DFT results

amorphous oxide with a metal composition of In:Ga:Zn = 1:3:6, Zn atom (bonded to 4 O; 3.31 Å from the defect) at an O vacancy (charge 0; the missing O was bonded to 1 Ga and 3 Zn; nearest metals Zn at 1.4 Å, Ga at 1.6 Å, Zn at 2.4 Å, Zn at 2.6 Å and Zn at 3.3 Å)
functional: LAK on r2SCAN geometries
remark: such values missed their lab check; a learned potential made the glass; includes a lasting rearrangement of the glass
quadrupole coupling C_Q of ⁶⁷Zn: 32.9 MHz